- Mg4Sb2O9 in P-3c1, at 600 K: r2SCAN meta-GGA cubic force at classical thermal amplitudes (% of harmonic) 20, percentage contribution of four-phonon processes to the scattering of heat-carrying phonons 5, percentage of lattice thermal conductivity from wave-like tunnelling 13
- Cd3Zn2TeSe4 in Imm2: r²SCAN with spin–orbit coupling (remark: The undoped crystal's own electrons and holes change the coefficient by 10 μV/K or more up to 10¹⁸ per cm³ at 900 K, and the second set's often at heavier doping and lower temperature too. Those values hang on the gap, and on giving electrons and holes the same relaxation time. r2SCAN usually makes a gap too narrow. HSE06 gives these bands a gap of 1.21 eV) S (undoped, 600 K) -426 μV/K, S (undoped, 900 K) -292 μV/K
- SrRhRuO6 in P312: r2SCAN meta-GGA rms displacement of Sr along c at 298 K 0.080 Å, rms displacement of Sr perpendicular to c at 298 K 0.101 Å, rms displacement of Rh along c at 298 K 0.082 Å, rms displacement of Rh perpendicular to c at 298 K 0.068 Å, rms displacement of Ru along c at 298 K 0.085 Å, rms displacement of Ru perpendicular to c at 298 K 0.068 Å
- CdZnTe2 in Cm: r²SCAN+rVV10 average on-site force constant of Cd 81 N/m, average on-site force constant of Zn 82 N/m, average on-site force constant of Te 115 N/m